Within r²SCAN, Ti4SnC2P [P-6m2, no. 187] is found to have a second-order elastic constant C11 of 309 GPa, a second-order elastic constant C12 of 86.1 GPa, a second-order elastic constant C13 of 94.1 GPa, a second-order elastic constant C33 of 320 GPa and a second-order elastic constant C44 of 125 GPa.

Within r2SCAN+rVV10, CrS2 [R3m, no. 160] is found to have a second-order elastic constant C11 of 157 GPa, a second-order elastic constant C12 of 25.4 GPa, a second-order elastic constant C13 of 10.5 GPa, a second-order elastic constant C33 of 40.9 GPa, a second-order elastic constant C44 of 12.6 GPa and a second-order elastic constant C14 of 3.2 GPa.

Within r²SCAN, Ag6GeO4(SO4) [I4_1/amd, no. 141] is found to have a second-order elastic constant C11 of 97.6 GPa, a second-order elastic constant C12 of 68.5 GPa, a second-order elastic constant C13 of 70.2 GPa, a second-order elastic constant C33 of 109 GPa, a second-order elastic constant C44 of 26.5 GPa and a second-order elastic constant C66 of 24.8 GPa.

YAu6In [C2/m] was studied in r²SCAN, where its second-order elastic constant C46 equals -6.4 GPa.

rokühnite (FeCl2·2H2O) was studied in r2SCAN+U+rVV10, where its second-order elastic constant C46 equals 5.7 GPa.

Ca3Si8P14 [P21/c] was studied in r²SCAN, where its second-order elastic constant C11 equals 138 GPa, its second-order elastic constant C12 equals 19.7 GPa, its second-order elastic constant C13 equals 22.5 GPa, its second-order elastic constant C22 equals 87.4 GPa, its second-order elastic constant C23 equals 38.7 GPa and its second-order elastic constant C33 equals 110 GPa.

Within r²SCAN, CaPtZn [Pnma] is found to have a second-order elastic constant C11 of 124 GPa, a second-order elastic constant C12 of 56.2 GPa, a second-order elastic constant C13 of 60.1 GPa, a second-order elastic constant C22 of 129 GPa, a second-order elastic constant C23 of 90.1 GPa and a second-order elastic constant C33 of 123 GPa.

Within r2SCAN+rVV10, C12H12N2O3S [P-1, no. 2] is found to have a second-order elastic constant C45 of 0.2 GPa, a second-order elastic constant C46 of 0.7 GPa and a second-order elastic constant C56 of -2.9 GPa.

CoNi3Si8 [Pm-3m] was studied in r²SCAN, where its second-order elastic constant C11 equals 247 GPa, its second-order elastic constant C12 equals 142 GPa and its second-order elastic constant C44 equals 119 GPa.

CaNiSn3 [Cmmm, no. 65] was studied in r²SCAN, where its second-order elastic constant C44 equals 20.6 GPa, its second-order elastic constant C55 equals 34.1 GPa and its second-order elastic constant C66 equals 36.0 GPa.

V2MnGe [Ama2] was studied in r²SCAN, where its second-order elastic constant C11 equals 285 GPa, its second-order elastic constant C12 equals 53.1 GPa, its second-order elastic constant C13 equals 53.9 GPa, its second-order elastic constant C22 equals 277 GPa, its second-order elastic constant C23 equals 92.8 GPa and its second-order elastic constant C33 equals 280 GPa.

SrFe2(PO4)2 [P21/c] was studied in r2SCAN+U, where its second-order elastic constant C44 equals 37.7 GPa, its second-order elastic constant C55 equals 46.3 GPa, its second-order elastic constant C66 equals 47.0 GPa, its second-order elastic constant C15 equals -9.2 GPa, its second-order elastic constant C25 equals 6.9 GPa and its second-order elastic constant C35 equals 10.2 GPa.

LaNiCuIn5 [Imm2, no. 44] was studied in r²SCAN, where its second-order elastic constant C44 equals 31.1 GPa, its second-order elastic constant C55 equals 31.2 GPa and its second-order elastic constant C66 equals 44.4 GPa.

Ba3Ge6O12N2 [P-3] was studied in r²SCAN, where its second-order elastic constant C15 equals -13.6 GPa.

Within r2SCAN+rVV10, Cu(BF4)2 [C2/m, no. 12] is found to have a second-order elastic constant C44 of 14.0 GPa, a second-order elastic constant C55 of 20.2 GPa, a second-order elastic constant C66 of 6.6 GPa, a second-order elastic constant C15 of -9.2 GPa, a second-order elastic constant C25 of -3.5 GPa and a second-order elastic constant C35 of -1.7 GPa.

BaSrAu2 [Amm2] was studied in r²SCAN, where its second-order elastic constant C11 equals 56.3 GPa, its second-order elastic constant C12 equals 33.2 GPa, its second-order elastic constant C13 equals 28.7 GPa, its second-order elastic constant C22 equals 54.0 GPa, its second-order elastic constant C23 equals 23.6 GPa and its second-order elastic constant C33 equals 57.2 GPa.

Sc5AsS5 [C2/m, no. 12] was studied in r²SCAN, where its second-order elastic constant C11 equals 164 GPa, its second-order elastic constant C12 equals 31.7 GPa, its second-order elastic constant C13 equals 48.4 GPa, its second-order elastic constant C22 equals 212 GPa, its second-order elastic constant C23 equals 32.8 GPa and its second-order elastic constant C33 equals 176 GPa.

K2MgZn2Se4 [C2/m] was studied in r2SCAN+rVV10, where its second-order elastic constant C11 equals 55.8 GPa, its second-order elastic constant C12 equals 18.7 GPa, its second-order elastic constant C13 equals 18.2 GPa, its second-order elastic constant C22 equals 86.6 GPa, its second-order elastic constant C23 equals 16.9 GPa and its second-order elastic constant C33 equals 60.9 GPa.

In2SnSbTe4 [P2/m, no. 10] was studied in r2SCAN+rVV10, where its second-order elastic constant C11 equals 73.0 GPa, its second-order elastic constant C12 equals 26.4 GPa, its second-order elastic constant C13 equals 36.3 GPa, its second-order elastic constant C22 equals 72.9 GPa, its second-order elastic constant C23 equals 37.2 GPa and its second-order elastic constant C33 equals 62.1 GPa.

Within r2SCAN+rVV10, La2SnSb [Cmcm, no. 63] is found to have a second-order elastic constant C11 of 98.8 GPa, a second-order elastic constant C12 of 27.8 GPa, a second-order elastic constant C13 of 60.9 GPa, a second-order elastic constant C22 of 114 GPa, a second-order elastic constant C23 of 18.6 GPa and a second-order elastic constant C33 of 94.3 GPa.

Within r2SCAN+rVV10, lüneburgite (Mg3[BPO4(OH)3]2·6H2O) is found to have a second-order elastic constant C11 of 125 GPa, a second-order elastic constant C12 of 25.7 GPa, a second-order elastic constant C13 of 28.9 GPa, a second-order elastic constant C22 of 121 GPa, a second-order elastic constant C23 of 23.9 GPa and a second-order elastic constant C33 of 117 GPa.

Within r²SCAN, ZrTiW [Imma] is found to have a second-order elastic constant C44 of 44.7 GPa, a second-order elastic constant C55 of 15.1 GPa and a second-order elastic constant C66 of 31.4 GPa.

Within r²SCAN, Ba2Ir3O10 [C2/m, no. 12] is found to have a second-order elastic constant C11 of 268 GPa, a second-order elastic constant C12 of 93.8 GPa, a second-order elastic constant C13 of 74.4 GPa, a second-order elastic constant C22 of 221 GPa, a second-order elastic constant C23 of 90.2 GPa and a second-order elastic constant C33 of 190 GPa.

YbAu [Pnma] was studied in r²SCAN, where its second-order elastic constant C11 equals 80.4 GPa, its second-order elastic constant C12 equals 60.7 GPa, its second-order elastic constant C13 equals 45.2 GPa, its second-order elastic constant C22 equals 104 GPa, its second-order elastic constant C23 equals 59.8 GPa and its second-order elastic constant C33 equals 104 GPa.